Calculated properties

At the r2SCAN level, an O atom (bonded to 4 Zn; 3.43 Å from the defect) at an O vacancy holding one H (charge +1; as H on metal; the missing O was bonded to 1 Ga and 2 Zn; nearest metals Ga at 1.7 Å, Zn at 1.9 Å, Zn at 2.9 Å, Ga at 3.4 Å and Zn at 3.4 Å) in amorphous multicomponent oxide with In, Ga and Zn cations in a mole ratio of 1:1:4 (remark: such values missed their lab check; a learned potential made the glass) shows a quadrupole coupling C_Q of ¹⁷O of -2.25 MHz and a field-gradient asymmetry η of 0.61. At the HSE06 on r2SCAN geometries level, an O atom (bonded to 3 In and 1 Ga; to 2 In and 1 Ga without the defect; 3.18 Å from the defect) at an O vacancy holding two H (charge 0; as two H on metals; the missing O was bonded to 1 In, 1 Ga and 2 Zn; nearest metals Ga at 1.8 Å, Zn at 1.8 Å, Zn at 2.5 Å, In at 2.9 Å and Zn at 3.5 Å) in amorphous In-Ga-Zn oxide (In:Ga:Zn = 1:3:6) (remark: such values missed their lab check; a learned potential made the glass; includes a lasting rearrangement of the glass) shows a quadrupole coupling C_Q of ¹⁷O of 1.58 MHz. According to HSE06 on r2SCAN geometries, an O atom (bonded to 3 In and 1 Zn at 2.03 to 2.16 Å) in amorphous InZnO_x (In/Zn = 2/1) (defect-free, melt-quenched sample 1) (remark: such values missed their lab check; a learned potential made the glass; the sign means little, as η is near 1) has a quadrupole coupling C_Q of ¹⁷O of 3.23 MHz. According to r2SCAN with semicore states, an O atom (bonded to 1 In and 2 Zn at 1.84 to 2.11 Å) in amorphous In-Ga-Zn oxide (In:Ga:Zn = 2:1:3) (defect-free, quenched sample 2) (remark: such values missed their lab check; a learned potential made the glass) has a quadrupole coupling C_Q of ¹⁷O of 4.03 MHz. At the r2SCAN level, an O atom (bonded to 3 In and 1 Ga; 3.50 Å from the defect) at interstitial H (charge -1; as a hydroxyl; nearest metals Ga at 2.5 Å, Zn at 2.5 Å, In at 2.6 Å, In at 2.6 Å and Zn at 3.3 Å) in amorphous InGaZnO4 quenched at 3 K/ps (remark: such values missed their lab check; a learned potential made the glass; it may ionize in a larger cell; metals trap two of the electrons, and in HSE06 such forms are almost never as stable as charge +1) shows a quadrupole coupling C_Q of ¹⁷O of -2.83 MHz and a field-gradient asymmetry η of 0.83. At the LAK on r2SCAN geometries level, an O atom (bonded to 2 Ga and 1 Zn; to 3 Ga and 1 Zn without the defect; 2.62 Å from the defect) at interstitial H (charge -1; as H on metal; nearest metals Ga at 1.6 Å, Ga at 2.5 Å, Ga at 2.8 Å, Ga at 3.0 Å and Ga at 3.3 Å) in amorphous GaZnO_x (Ga/Zn = 5/1) (remark: such values missed their lab check; a learned potential made the glass; usually not the lowest form at this charge) shows a quadrupole coupling C_Q of ¹⁷O of 4.68 MHz. At the LAK on r2SCAN geometries level, an O atom (bonded to 1 In and 2 Zn; 2.90 Å from the defect) at interstitial H (charge -1; as H on metal; nearest metals Zn at 1.8 Å, In at 1.9 Å, Zn at 2.4 Å, In at 3.3 Å and Zn at 3.4 Å) in amorphous In-Ga-Zn oxide (In:Ga:Zn = 2:1:2) (remark: such values missed their lab check; a learned potential made the glass; usually not the lowest form at this charge) shows a quadrupole coupling C_Q of ¹⁷O of -3.74 MHz. At the r2SCAN level, an O atom (bonded to 1 Ga and 3 Zn; 3.15 Å from the defect) at interstitial H (charge -1; as H on metal; nearest metals Zn at 1.7 Å, Zn at 1.7 Å, Zn at 2.8 Å, Ga at 2.8 Å and Zn at 3.1 Å) in amorphous Ga-Zn oxide (Ga:Zn = 1:2) (remark: such values missed their lab check; a learned potential made the glass; usually not the lowest form at this charge; the sign means little, as η is near 1) shows a quadrupole coupling C_Q of ¹⁷O of -2.78 MHz and a field-gradient asymmetry η of 0.99.